Calculated properties

* CaPtSc6I12 [R-3]: r2SCAN+rVV10 formation energy -1.42 eV per atom
* NaScZr2N4 [R-3m]: HSE06 calculated least direct gap 3.14 eV, calculated band gap with spin-orbit coupling 2.31 eV